{"formula": "gas-phase electron-impact dissociative ionization e + AgCl(N2) → Ag(N2)⁺ + Cl + 2e", "xc": "PBE0-D3(BJ)//ωB97X-D3(BJ)", "remark": "not checked against measurements", "thermodynamic energy threshold E_thr at 0 K [eV]": 10.65}
{"formula": "Ru(0001), with a quarter layer of O in hcp hollows (2×2)", "case": "Si atom (bonded to 3 C and Cl) of intact adsorbed SiMe3Cl, coverage 0.99 per nm²", "xc": "PBEsol ΔSCF on r2SCAN+rVV10 geometries", "remark": "not checked against measurements; at best metastable, as a reacted form is lower", "ΔBE(Si 2p3/2) vs. Si bonded to 3 C and Cl in Me3SiCl(g) after adding Φ of the adsorbate-free surface [eV]": -0.51}
{"formula": "the reaction Mo(C6H6)2* → Mo(cyclo[CCHCHCHCHCH])(C6H6)* + H* on Mo(110)", "xc": "r2SCAN+rVV10//rev-vdW-DF2", "remark": "this method puts whole depositions too far uphill", "ΔEr (each adsorbed species calculated separately) [eV]": -3.86}
{"formula": "Al2 O3", "sg": "R-3c, no. 167", "case": "corundum phase, [10-10] compression, transverse and shear stresses relaxed", "xc": "HSE06 on r2SCAN geometries", "remark": "not checked against measurements; in r2SCAN an instability sets in before the peak", "ideal strength in compression (estimated at the strain where the r2SCAN stress peaks) [GPa]": 194.0}
{"formula": "single Rh adatom on bare C54-TiSi2(001)", "xc": "r2SCAN+rVV10", "remark": "this method missed its lab check on barriers; the adatom is metastable, as it's lower once it enters or rearranges the surface; it may sink or react before it hops; the thin slab distorts; the surface is metastable, as it has a lower form", "adatom migration barrier for hopping in the most favourable direction [eV]": 0.577, "hopping barrier in the direction with the second-lowest diffusion barrier [eV]": 0.610}
{"formula": "wurtzite Al0.75Sc0.25N alloyed with Y at 16.7% of the cation sites", "case": "(0001) thin film under -2% biaxial strain, one quasirandom Al28Sc12Y8N48 supercell", "xc": "r2SCAN+rVV10", "remark": "this method missed its lab check", "in-plane optical dielectric constant (perpendicular to c)": 5.23, "high-frequency dielectric constant parallel to the c axis": 5.39}
{"formula": "the reaction Ir(acac)* + H* → Ir* + Hacac* on Al/Ir-terminated IrAl(110)", "case": "Hacac: acetylacetone (enol), acac: acetylacetonate", "xc": "rev-vdW-DF2", "remark": "this method missed its lab check", "activation energy relative to the separately adsorbed reactants [eV]": 1.69}
{"formula": "isolated neutral Kr–Lu atom pair", "case": "lowest state identified, atoms colliding head-on, vs. initial relative kinetic energy", "xc": "scalar-relativistic MP2", "remark": "not checked against measurements", "distance of closest approach at 1 eV [Å]": 2.552, "distance of closest approach at 3 eV [Å]": 2.160, "distance of closest approach at 10 eV [Å]": 1.812, "distance of closest approach at 30 eV [Å]": 1.500, "distance of closest approach at 100 eV [Å]": 1.183, "distance of closest approach at 300 eV [Å]": 0.922}
{"formula": "the gas-phase dissociation CClBr3 → CBr3 + Cl", "xc": "ωB97M-V//ωB97X-D3(BJ)", "remark": "not checked against measurements", "BDE at 0 K [eV]": 2.95}
{"formula": "wurtzite AlN with 8.33% Be on the cation sublattice and 8.33% O on the anion sublattice", "case": "fully relaxed, single Al44Be4N44O4 SQS, single domain", "xc": "HSE06 hybrid DFT", "remark": "the same calculation in r2SCAN+rVV10 missed its lab check", "piezoelectric charge coefficient (d33) [pm/V]": 5.4, "piezoelectric charge coefficient (d31) [pm/V]": -2.0, "piezoelectric charge coefficient (d15) [pm/V]": -2.1, "substrate-clamped piezoelectric response d33,f along c [pm/V]": 4.34}
{"formula": "intermediate in the gas-phase formation of Rh(CH3)(PF3)2 and Al(CH3)2Cl from RhCl(PF3)2 and Al(CH3)3 via ligand exchange", "case": "total spin 0, having both the existing and the new bonds", "xc": "PW6B95-D3(BJ)//ωB97X-D3(BJ)", "remark": "not checked against measurements", "enthalpy relative to the separated reactants at 298 K [kJ mol⁻¹]": -168.7}
{"formula": "the gas-phase ligand exchange IrF6 + BH3 → IrHF5 + BH2F", "xc": "ωB97X-D3(BJ)", "transition-state entropy at 298 K and 1 bar (relative to the separated reactants, quartet path, step 2 of 2) [J/(mol K)]": -115.9, "zero-point contribution to the transition-state enthalpy (relative to the separated reactants, quartet path, step 2 of 2) [kJ/mol]": -2.9}
{"formula": "an O vacancy near the interface of amorphous Al2O3 on bixbyite In2O3(001)", "case": "0.0 Å into the bixbyite In2O3 from interface 1, at a site bonded to 1 Al + 2 In", "xc": "HISS", "remark": "one site in one model; not converged with the cell's size; the same calculation in HSE06 missed its lab check", "+2/0 transition level above the VBM of bixbyite In2O3 [eV]": 2.91}
{"formula": "reaction IrCl(CO)3(g) + 1/2 chd(g) → Ir(s) + 1/2 C6H6(g) + 3 CO(g) + HCl(g)", "case": "chd: 1,3-cyclohexadiene", "xc": "optB88-vdW//rev-vdW-DF2", "remark": "this method missed its lab check, putting depositions too far uphill", "reaction energy from total electronic energies [eV]": 1.86, "reaction free energy ΔG(T = 200 °C, pi = 1 bar for each gas) [eV]": -0.28, "reaction free energy ΔG(T = 300 °C, pi = 1 bar for each gas) [eV]": -0.68, "reaction free energy ΔG(T = 400 °C, pi = 1 bar for each gas) [eV]": -1.07}
{"formula": "Σ9 (552)/(-1-12) asymmetrical [1-10] tilt grain boundary in fcc aluminum", "xc": "r2SCAN + Landauer transport", "remark": "this method missed its lab check", "area-specific resistance [fΩ m²]": 0.413, "average probability that an electron coming from the (552) grain is reflected [%]": 35.8, "average probability that an electron coming from the (-1-12) grain is reflected [%]": 37.4, "ballistic Landauer conductance per unit area [×10¹⁵ S/m²]": 0.8865}
{"formula": "isolated neutral Ti–Tc atom pair", "case": "lowest state found, referenced to the free atoms", "xc": "scalar-relativistic r2SCAN", "remark": "not checked against measurements", "V(r = 0.25 Å) [eV]": 9786.4, "V(r = 0.3 Å) [eV]": 6521.4, "V(r = 0.35 Å) [eV]": 4369.0, "V(r = 0.4 Å) [eV]": 3034.9, "V(r = 0.45 Å) [eV]": 2181.7, "V(r = 0.5 Å) [eV]": 1603.4}
{"formula": "monoclinic HfO2", "sg": "P21/c", "case": "Sn on Hf's site, charge -2, no free-carrier scattering, 1e20 defects/cm³, averaged over directions", "xc": "HSE06 (partly with r2SCAN force constants) + T-matrix and Boltzmann transport", "remark": "the same calculation in r2SCAN missed its lab check on dopants that give free carriers; the defect's scattering is probably a little low; the host's anharmonic force constants fit less well than usual", "lattice thermal conductivity κL at room temperature including only the force-constant perturbation of the defect [W/(m·K)]": 10.4}
{"formula": "Si(111):H with one H on every atop site", "case": "gain peak (mostly the Si-H stretch of SiH bonded to three Si) in the infrared difference spectrum (after less before, reacting groups only, field normal to the surface, 20 cm-1 line width) of the step Si-H* + MoO2Cl2 → Si-MoO2Cl* + HCl, computational cell 1.2 nm² in area", "xc": "r2SCAN+rVV10", "remark": "the product may have lower forms", "harmonic frequency ω [1/cm]": 2174}
{"formula": "α-quartz SiO2", "sg": "P3221", "case": "As on Si's site next to B on Si's site, in its lowest form at each charge", "xc": "r2SCAN meta-GGA", "remark": "not checked against measurements", "defect relaxation volume in charge state +1 at EF = E_VBM [Å³]": -18.0, "relaxation volume at charge +1, Fermi level at the bottom of the conduction band [Å³]": -3.1}
{"formula": "one Ga atom on a free-standing 1H-MoS2 sheet with a MoS3 vacancy complex cut from the top side, three S neighbours of the missing Mo being absent", "xc": "RPBE on r2SCAN+rVV10 geometries", "remark": "not checked against measurements; a trap on the path costs more to leave; from below, a trap on the path costs more to leave; leaving the opening costs more", "energy barrier for penetration through the sheet from above, measured from the landing site [eV]": 0.28, "Ea for penetration of the sheet from below, from the landing site [eV]": 0.25}
{"formula": "gaseous RhOF2", "case": "name: difluorooxorhodium", "xc": "binary-encounter-Bethe (BEB) theory on Hartree-Fock orbitals with an ωB97M-V threshold", "remark": "not checked against measurements; Hartree-Fock's electronic state may differ from DFT's", "peak electron-impact total ionization cross section (TICS) [Å²]": 7.08, "electron energy at which the ionization cross section peaks [eV]": 114}
{"formula": "amorphous indium gallium zinc oxide with an atomic ratio of In:Ga:Zn = 1:3:2", "case": "O atom (bonded to 1 Ga and 2 Zn; 3.19 Å from the defect) at an O vacancy holding one H (charge +1; as H on metal; the missing O was bonded to 1 In, 1 Ga and 2 Zn; nearest metals Ga at 1.8 Å, Zn at 1.9 Å, In at 2.4 Å, Zn at 2.6 Å and Ga at 3.6 Å)", "xc": "r2SCAN meta-GGA", "remark": "such values missed their lab check; a learned potential made the glass", "¹⁷O quadrupole coupling C_Q (eQV_zz/h) [MHz]": 4.37, "EFG tensor asymmetry": 0.40}
{"formula": "gaseous HfS2⁺", "case": "doublet, cation of: hafnium disulfide", "xc": "ωB97X-D3(BJ)", "distance between the central Hf atom and a coordinating S atom [Å]": 2.196, "S–Hf–S interatomic angle [deg]": 89}
{"formula": "Ir1 Zr1", "sg": "Cmcm, no. 63", "xc": "HSE06 hybrid DFT", "remark": "not checked against measurements", "areal ballistic conductance for transport normal to the (001) plane [×10¹⁵ S/m²]": 0.328, "areal ballistic conductance for transport normal to the (100) plane [×10¹⁵ S/m²]": 0.588, "areal ballistic conductance for transport normal to the (010) plane [×10¹⁵ S/m²]": 0.175, "areal ballistic conductance for transport normal to the (110) plane [×10¹⁵ S/m²]": 0.581, "areal ballistic conductance for transport normal to the (101) plane [×10¹⁵ S/m²]": 0.525, "areal ballistic conductance for transport normal to the (011) plane [×10¹⁵ S/m²]": 0.322}